Calculated properties

Calculations on Al$_{4}$Co$_{6}$TiTa in Pmm2 (-1% biaxial strain in the (001) plane) with DFT-PBE yield a volume of 12.4 Å³/atom.

With DFT-PBE, we obtain for Nd$_{2}$SbO$_{2}$ in I4/mmm (+2% biaxial strain in the (110) plane) (remark: doubtful: the cell may not be fully relaxed) a volume of 22.2 Å³/atom.